First-principles data

PBEsol gives Al$_{2}$GaP$_{3}$O$_{12}$ [C2] (remark: doubtful: it includes the strain energy of another functional's geometry) a ΔH$_{mix}$ relative to GaPO$_{4}$ (P3121) and AlPO$_{4}$ (P3121) of 0.371 meV per atom.